When B1 C2 Sc2 W2 in P1 is calculated with OFR2 (remark: doubtful: it includes the strain energy of another functional's geometry), the E_form is -0.42 eV per atom. When Bi2 Cu1 S4 in C2/m is calculated with DFT-r2SCAN, the E_form is -0.33 eV per atom. When ordered Cd0.6Hg0.4S in Imm2 is calculated with BEEF-vdW, the E_form is -0.43 eV per atom. When Mo1 S3 Se3 Ti1 Zr1 in R3 is calculated with r2SCAN+D3(BJ), the E_form is -1.22 eV per atom. When Ba1 Ca2 N1 P1 in P4/mmm is calculated with PBEsol+D3(BJ), the E_form is -0.99 eV per atom. We ran DFT-PBEsol on Cu2 Ge1 Te4 Zn1 in Ama2 (remark: doubtful: it includes the strain energy of another functional's geometry) and found that its E_form is -0.02 eV per atom. When Hf2NbIn in Cmcm is calculated with optPBE-vdW (remark: doubtful: it includes the strain energy of another functional's geometry), the E_form is -0.09 eV per atom. When tetradymite-type Sb2SeTe2 in R-3m is calculated with r2SCAN+D4 (remark: doubtful: it includes the strain energy of another functional's geometry), the E_form is -0.20 eV per atom. We ran DFT-r2SCAN on Mo1 Si1 Zr1 in P-62m and found that its E_form is -0.67 eV per atom. We ran r2SCAN+rVV10 on Ca5 Mn5 O13 in P4/m (remark: not the ground state; doubtful: it includes the strain energy of another functional's geometry) and found that its E_form is -2.69 eV per atom. We ran DFT-r2SCAN on Cu5 Ni1 Ru2 in P3m1 and found that its E_form is 0.16 eV per atom. We ran LAK on CrRuFeAl in F-43m and found that its E_form is -0.01 eV per atom.